Computed values

Within DFT (PBEsol), MgCdSeTe (R3m) is found to have a formation energy of -0.75 eV/atom.
Within DFT (PBEsol), the neutral Cs vacancy in CsKSe5 (Cm) (28-atom cell) is found to have a mean outward shift of the defect site's first shell of neighbours of -0.073 Å and a largest shift of a host atom of 0.296 Å.
A (1 0 0) slab of SrScIn (P4/nmm) (9.8 Å film) was studied in DFT (LDA) (remark: doubtful: it includes the strain energy of another functional's geometry), where its surface energy equals 1.01 J/m2.
A (0 1 0) slab of BaTeI (Immm) (6.5 Å film) was studied in DFT (PBEsol), where its ionization potential equals 5.05 eV.
Zn-site Cd (site 2 of 3) in Ba2Au3Zn4Sn (C222) (1 in 12) was studied in PET-MAD-S 1.6 (machine-learned potential), where its substitution energy equals 0.09 eV.
Within rMS-RPBEl, Pb substituting for Bi in BaPd4BiP2 (P4/mmm) (1 in 4) is found to have a density of states within about 0.4 eV of the Fermi level of 0.610 states/eV per atom.
A (1 0 0) slab of Sc3Sb2Te (C2/m) (14.5 Å film) was studied in hybrid DFT (HSE06) (remark: doubtful: it includes the strain energy of another functional's geometry), where its surface energy equals 0.51 J/m2.
Within hybrid DFT (HSE06), a (1 1 0) slab of Mn3Ni2 (P4/mmm) (7.8 Å film) is found to have a magnetic moment of 2.86 μB/atom.
A neutral interstitial O atom in Co3Ga2Al (P4/mmm) (24-atom cell) was studied in DFT (r2SCAN), where its density of states within about 0.4 eV of the Fermi level equals 0.530 states/eV per atom.
Neutral antisite Br on the S sublattice in Cs2NbSBr5 (I4mm) (36-atom cell) was studied in TASK, where its net spin moment of the cell equals 1 μB and its largest spin moment on one atom equals 0.863 μB.
Within DFT (PBEsol), LaAg6Al6 (C2/m) is found to have a density of states within about 0.4 eV of the Fermi level of 0.320 states/eV per atom.
Within rVV10, Ru2Ni (Cmcm) (remark: doubtful: it includes the strain energy of another functional's geometry) is found to have a formation energy of 0.07 eV/atom.